Simulation summary

Within r²SCAN, Zn-doped Rh Σ5 (210)[001] symmetric tilt grain boundary (fcc) (on a Rh site at a distance of 3.7 Å from the grain boundary plane, 1 solute atom per 0.81 nm² of boundary) (remark: this method missed its lab check) is found to have a segregation energy from a substitutional site in bulk Rh (negative if bound) of -0.10 eV.